Zr2Se (space group P4/nmm)
functional: r²SCAN
bare conduction-electron plasma energy E_p: 3.30 eV
minimum unscreened plasma energy over polarizations: 1.78 eV
energy of the lowest plasmon mode: 18.29 eV
solar absorptivity of the opaque material: 50 %
visible light transmittance of a 10 nm film: 27 %
bandwidth of hyperbolic dispersion: 0.13 eV

Cd2Si(P2O7)2 (space group C2/c)
functional: r²SCAN
shortest P–O bond length: 1.49 Å
shortest Si–O bond length: 1.60 Å
shortest Cd–O bond length: 2.19 Å

C12H6F6N2O (space group C2/c)
functional: r2SCAN+rVV10
electron band mass: 7.60 m0

La4Cu2O (space group I4/mmm)
functional: r²SCAN
lanthanum 5d density of states at the Fermi energy per eV per lanthanum atom: 1.16
lanthanum 4f density of states at the Fermi energy per eV per lanthanum atom: 0.089
copper 3d density of states at the Fermi energy per eV per copper atom: 0.14
oxygen 2p density of states at the Fermi energy per eV per oxygen atom: 0.040

ZrTaPd4 (space group Cmmm)
functional: r²SCAN
intraband plasma frequency: 4.25 eV
Fermi-surface rms average of v_F: 5.98 ×10⁵ m/s
ρ_0 × λ: 17.1 ×10⁻¹⁶ Ω m²
smallest principal plasma frequency: 3.81 eV
max. plasma freq.: 4.54 eV
product of resistivity and electron mean free path along the most favourable axis: 15.3 ×10⁻¹⁶ Ω m²

CuAg2 (space group P4/nmm)
functional: r²SCAN
450 nm reflectance: 64 %
550 nm reflectance: 80 %
633 nm reflectance: 91 %
650 nm reflectance: 92 %

CoIr3 (space group C2/m)
functional: r²SCAN
shear modulus: 199 GPa
Young's modulus E: 494 GPa
Poisson's ratio ν: 0.24
density: 19.5 g/cm^3
bulk modulus: 320 GPa
A_U: 0.35

Ba2PdO4 (space group I4/mmm)
functional: r²SCAN
cell volume per atom: 16 Å3/atom